{"formula": "amorphous SiO2 with 4.1 OH per nm²", "case": "bis(diethylamino)silane adsorbed, 1.45 nm² cell, gas at 10 Pa", "xc": "transition-state theory on rev-vdW-DF2//r2SCAN+rVV10", "remark": "not checked against measurements; one patch of a glass that a learned potential made; the reference surface relaxed to a lower form; the slab has a lower form", "log10 of the equilibrium fractional coverage of the molecular (non-dissociated) precursor state at 250 °C, ignoring its reactions": -5.5}